Task: estimate the r2SCAN result for ordered Mg0.5Cd0.5O in R3m (remark: signs depend on the cell's orientation).
Answer: lattice contribution to the linear electro-optic coefficient r22 -0.08 pm/V, lattice contribution to the linear electro-optic coefficient r51 0.08 pm/V, lattice contribution to the linear electro-optic coefficient r13 -0.60 pm/V and lattice contribution to the linear electro-optic coefficient r33 -2.07 pm/V

Q: What does r2SCAN and r2SCAN+rVV10 give for KB5O6(OH)4·2H2O in Aea2 (remark: signs depend on the cell's orientation)?
A: The lattice contribution to the linear electro-optic coefficient r42 is -1.10 pm/V, the lattice contribution to the linear electro-optic coefficient r23 is -0.82 pm/V, the lattice contribution to the linear electro-optic coefficient r33 is 0.53 pm/V, the lattice contribution to the linear electro-optic coefficient r51 is 0.14 pm/V and the lattice contribution to the linear electro-optic coefficient r13 is 0.10 pm/V.

Q: What does r2SCAN give for BBr2O3RbZn2 in R32 (remark: signs depend on the cell's orientation)?
A: The lattice contribution to the linear electro-optic coefficient r11 is -0.08 pm/V and the lattice contribution to the linear electro-optic coefficient r41 is 0.02 pm/V.

Task: estimate the r2SCAN result for Hg2GeSiP4 in I-4 (remark: signs depend on the cell's orientation).
Answer: lattice contribution to the linear electro-optic coefficient r63 -1.11 pm/V, lattice contribution to the linear electro-optic coefficient r41 -0.17 pm/V, lattice contribution to the linear electro-optic coefficient r51 -0.09 pm/V and lattice contribution to the linear electro-optic coefficient r13 -0.19 pm/V

Task: estimate the r2SCAN and r2SCAN+rVV10 result for Ba3PSb2 in P-62m (remark: signs depend on the cell's orientation).
Answer: lattice contribution to the linear electro-optic coefficient r11 0.18 pm/V

Task: estimate the r2SCAN result for Cu2GaAlSe2S2 in C2 (remark: signs depend on the cell's orientation).
Answer: lattice contribution to the linear electro-optic coefficient r43 0.67 pm/V, lattice contribution to the linear electro-optic coefficient r32 0.60 pm/V, lattice contribution to the linear electro-optic coefficient r61 -0.77 pm/V, lattice contribution to the linear electro-optic coefficient r12 -0.71 pm/V, lattice contribution to the linear electro-optic coefficient r22 -0.03 pm/V and lattice contribution to the linear electro-optic coefficient r41 -0.03 pm/V

Task: estimate the r2SCAN result for GeIrTa in F-43m (remark: signs depend on the cell's orientation).
Answer: lattice contribution to the linear electro-optic coefficient r41 -0.73 pm/V

Q: What does r2SCAN give for Ag2S4SnZn in I-4 (remark: signs depend on the cell's orientation)?
A: The lattice contribution to the linear electro-optic coefficient r41 is -1.92 pm/V, the lattice contribution to the linear electro-optic coefficient r63 is -1.88 pm/V, the lattice contribution to the linear electro-optic coefficient r13 is -0.02 pm/V and the lattice contribution to the linear electro-optic coefficient r51 is 0.24 pm/V.

Q: What does r2SCAN give for CeHf3O8 in P1 (remark: signs depend on the cell's orientation)?
A: The lattice contribution to the linear electro-optic coefficient r32 is -5.58 pm/V, the lattice contribution to the linear electro-optic coefficient r22 is 4.00 pm/V, the lattice contribution to the linear electro-optic coefficient r12 is -3.00 pm/V, the lattice contribution to the linear electro-optic coefficient r11 is -1.95 pm/V, the lattice contribution to the linear electro-optic coefficient r33 is 2.39 pm/V and the lattice contribution to the linear electro-optic coefficient r43 is -1.52 pm/V.

Task: estimate the r2SCAN result for La2Cu2O2TeSe in P4mm (remark: signs depend on the cell's orientation).
Answer: lattice contribution to the linear electro-optic coefficient r51 1.17 pm/V, lattice contribution to the linear electro-optic coefficient r33 0.65 pm/V and lattice contribution to the linear electro-optic coefficient r13 -0.45 pm/V

Q: What does r2SCAN and r2SCAN+rVV10 give for HfP2Se6 in R3 (remark: signs depend on the cell's orientation)?
A: The lattice contribution to the linear electro-optic coefficient r22 is -1.69 pm/V, the lattice contribution to the linear electro-optic coefficient r33 is -0.16 pm/V, the lattice contribution to the linear electro-optic coefficient r41 is 0.31 pm/V, the lattice contribution to the linear electro-optic coefficient r11 is -0.06 pm/V, the lattice contribution to the linear electro-optic coefficient r51 is 0.01 pm/V and the lattice contribution to the linear electro-optic coefficient r13 is 0.01 pm/V.

Q: What does r2SCAN give for Ag2Al2SSe3 in C2 (remark: signs depend on the cell's orientation)?
A: The lattice contribution to the linear electro-optic coefficient r43 is -1.03 pm/V, the lattice contribution to the linear electro-optic coefficient r12 is 1.06 pm/V, the lattice contribution to the linear electro-optic coefficient r61 is 0.82 pm/V, the lattice contribution to the linear electro-optic coefficient r32 is -0.59 pm/V, the lattice contribution to the linear electro-optic coefficient r63 is -0.62 pm/V and the lattice contribution to the linear electro-optic coefficient r52 is -0.45 pm/V.

Q: What does r2SCAN give for GeOSe2Sr in P2_12_12_1 (remark: signs depend on the cell's orientation)?
A: The lattice contribution to the linear electro-optic coefficient r63 is 0.74 pm/V, the lattice contribution to the linear electro-optic coefficient r41 is 0.64 pm/V and the lattice contribution to the linear electro-optic coefficient r52 is 0.09 pm/V.

Q: What does r2SCAN give for SiO2 in Cmc21 (remark: signs depend on the cell's orientation)?
A: The lattice contribution to the linear electro-optic coefficient r13 is -0.06 pm/V, the lattice contribution to the linear electro-optic coefficient r42 is -0.04 pm/V, the lattice contribution to the linear electro-optic coefficient r33 is 0.04 pm/V, the lattice contribution to the linear electro-optic coefficient r51 is -0.03 pm/V and the lattice contribution to the linear electro-optic coefficient r23 is -0.12 pm/V.

Q: What does r2SCAN give for Ag2S2Se2SiSr in C2 (remark: signs depend on the cell's orientation)?
A: The lattice contribution to the linear electro-optic coefficient r43 is -2.39 pm/V, the lattice contribution to the linear electro-optic coefficient r32 is -2.09 pm/V, the lattice contribution to the linear electro-optic coefficient r12 is 1.36 pm/V, the lattice contribution to the linear electro-optic coefficient r61 is 1.47 pm/V, the lattice contribution to the linear electro-optic coefficient r41 is 0.60 pm/V and the lattice contribution to the linear electro-optic coefficient r63 is -0.91 pm/V.

Task: estimate the r2SCAN and r2SCAN+rVV10 result for C4H12AgNS5 in Cc (remark: signs depend on the cell's orientation).
Answer: lattice contribution to the linear electro-optic coefficient r33 -1.39 pm/V, lattice contribution to the linear electro-optic coefficient r31 0.77 pm/V, lattice contribution to the linear electro-optic coefficient r53 0.07 pm/V, lattice contribution to the linear electro-optic coefficient r11 0.72 pm/V, lattice contribution to the linear electro-optic coefficient r23 -1.82 pm/V and lattice contribution to the linear electro-optic coefficient r21 -0.13 pm/V

Q: What does r2SCAN and r2SCAN+rVV10 give for Au2CaGeS2Se2 in C2 (remark: signs depend on the cell's orientation)?
A: The lattice contribution to the linear electro-optic coefficient r12 is 0.32 pm/V, the lattice contribution to the linear electro-optic coefficient r41 is 1.10 pm/V, the lattice contribution to the linear electro-optic coefficient r63 is -0.98 pm/V, the lattice contribution to the linear electro-optic coefficient r43 is -0.12 pm/V, the lattice contribution to the linear electro-optic coefficient r32 is -0.07 pm/V and the lattice contribution to the linear electro-optic coefficient r22 is -0.05 pm/V.

Q: What does r2SCAN and r2SCAN+rVV10 give for In5P3S3 in Pmm2 (remark: signs depend on the cell's orientation)?
A: The lattice contribution to the linear electro-optic coefficient r51 is -1.82 pm/V, the lattice contribution to the linear electro-optic coefficient r13 is 0.23 pm/V, the lattice contribution to the linear electro-optic coefficient r23 is -0.31 pm/V, the lattice contribution to the linear electro-optic coefficient r42 is -0.32 pm/V and the lattice contribution to the linear electro-optic coefficient r33 is 0.08 pm/V.

Q: What does r2SCAN give for WMoO6 in Amm2 (remark: signs depend on the cell's orientation)?
A: The lattice contribution to the linear electro-optic coefficient r33 is -1.80 pm/V, the lattice contribution to the linear electro-optic coefficient r51 is 1.14 pm/V, the lattice contribution to the linear electro-optic coefficient r23 is -0.99 pm/V, the lattice contribution to the linear electro-optic coefficient r42 is -0.95 pm/V and the lattice contribution to the linear electro-optic coefficient r13 is -0.36 pm/V.

Q: What does r2SCAN give for O5Ta2 in Cm (remark: signs depend on the cell's orientation)?
A: The lattice contribution to the linear electro-optic coefficient r33 is -1.37 pm/V, the lattice contribution to the linear electro-optic coefficient r11 is -1.45 pm/V, the lattice contribution to the linear electro-optic coefficient r51 is -1.22 pm/V, the lattice contribution to the linear electro-optic coefficient r62 is 1.18 pm/V, the lattice contribution to the linear electro-optic coefficient r13 is -0.77 pm/V and the lattice contribution to the linear electro-optic coefficient r21 is -0.91 pm/V.

Q: What does r2SCAN give for wurtzite-stannite Cu2MgSe4Si (remark: signs depend on the cell's orientation)?
A: The lattice contribution to the linear electro-optic coefficient r33 is -0.29 pm/V, the lattice contribution to the linear electro-optic coefficient r23 is 0.43 pm/V, the lattice contribution to the linear electro-optic coefficient r42 is 0.21 pm/V, the lattice contribution to the linear electro-optic coefficient r13 is 0.03 pm/V and the lattice contribution to the linear electro-optic coefficient r51 is 0.27 pm/V.

Task: estimate the r2SCAN result for CsIO3 in Pmn21 (remark: signs depend on the cell's orientation).
Answer: lattice contribution to the linear electro-optic coefficient r33 -1.28 pm/V, lattice contribution to the linear electro-optic coefficient r51 -0.69 pm/V, lattice contribution to the linear electro-optic coefficient r13 -0.68 pm/V, lattice contribution to the linear electro-optic coefficient r42 -0.34 pm/V and lattice contribution to the linear electro-optic coefficient r23 -0.09 pm/V

Task: estimate the r2SCAN and r2SCAN+rVV10 result for ordered Hf0.5Ti0.5S3 in Pm (remark: signs depend on the cell's orientation).
Answer: lattice contribution to the linear electro-optic coefficient r33 0.68 pm/V, lattice contribution to the linear electro-optic coefficient r42 -1.91 pm/V, lattice contribution to the linear electro-optic coefficient r51 -0.14 pm/V, lattice contribution to the linear electro-optic coefficient r13 -0.17 pm/V, lattice contribution to the linear electro-optic coefficient r23 0.20 pm/V and lattice contribution to the linear electro-optic coefficient r62 -0.30 pm/V

Q: What does r2SCAN give for AgAlSSe in I2_12_12_1 (remark: signs depend on the cell's orientation)?
A: The lattice contribution to the linear electro-optic coefficient r41 is 1.26 pm/V, the lattice contribution to the linear electro-optic coefficient r63 is 1.09 pm/V and the lattice contribution to the linear electro-optic coefficient r52 is 0.54 pm/V.

Task: estimate the r2SCAN result for sulvanite-type Cu3S4Ta in P-43m (remark: signs depend on the cell's orientation).
Answer: lattice contribution to the linear electro-optic coefficient r41 -0.12 pm/V

Q: What does r2SCAN and r2SCAN+rVV10 give for Cu2Se4W in I-42m (remark: signs depend on the cell's orientation)?
A: The lattice contribution to the linear electro-optic coefficient r41 is 0.29 pm/V and the lattice contribution to the linear electro-optic coefficient r63 is 0.46 pm/V.

Q: What does r2SCAN give for Na3POS3 in Cmc21 (remark: signs depend on the cell's orientation)?
A: The lattice contribution to the linear electro-optic coefficient r51 is -0.52 pm/V, the lattice contribution to the linear electro-optic coefficient r42 is -0.97 pm/V, the lattice contribution to the linear electro-optic coefficient r13 is 0.07 pm/V, the lattice contribution to the linear electro-optic coefficient r23 is 0.11 pm/V and the lattice contribution to the linear electro-optic coefficient r33 is -0.08 pm/V.

Task: estimate the r2SCAN result for AlLu3O6 in Cmc2_1 (remark: signs depend on the cell's orientation).
Answer: lattice contribution to the linear electro-optic coefficient r33 0.89 pm/V, lattice contribution to the linear electro-optic coefficient r23 -0.84 pm/V, lattice contribution to the linear electro-optic coefficient r51 -0.62 pm/V, lattice contribution to the linear electro-optic coefficient r13 -0.13 pm/V and lattice contribution to the linear electro-optic coefficient r42 -0.15 pm/V

Task: estimate the r2SCAN and r2SCAN+rVV10 result for AgC4N3 in Ima2 (remark: signs depend on the cell's orientation).
Answer: lattice contribution to the linear electro-optic coefficient r23 4.36 pm/V, lattice contribution to the linear electro-optic coefficient r33 -2.97 pm/V, lattice contribution to the linear electro-optic coefficient r13 1.96 pm/V, lattice contribution to the linear electro-optic coefficient r42 2.70 pm/V and lattice contribution to the linear electro-optic coefficient r51 0.44 pm/V

Q: What does r2SCAN give for La2O6Te in P2_12_12_1 (remark: signs depend on the cell's orientation)?
A: The lattice contribution to the linear electro-optic coefficient r63 is 0.89 pm/V, the lattice contribution to the linear electro-optic coefficient r52 is 0.07 pm/V and the lattice contribution to the linear electro-optic coefficient r41 is -0.02 pm/V.

Q: What does r2SCAN give for BBe2CsF2O3 in R32 (remark: signs depend on the cell's orientation)?
A: The lattice contribution to the linear electro-optic coefficient r11 is -0.04 pm/V and the lattice contribution to the linear electro-optic coefficient r41 is 0.06 pm/V.

Q: What does r2SCAN give for Zr3O3N2 in Cm (remark: signs depend on the cell's orientation)?
A: The lattice contribution to the linear electro-optic coefficient r62 is 2.07 pm/V, the lattice contribution to the linear electro-optic coefficient r53 is -1.65 pm/V, the lattice contribution to the linear electro-optic coefficient r21 is 1.22 pm/V, the lattice contribution to the linear electro-optic coefficient r31 is -0.63 pm/V, the lattice contribution to the linear electro-optic coefficient r11 is 1.07 pm/V and the lattice contribution to the linear electro-optic coefficient r23 is 0.86 pm/V.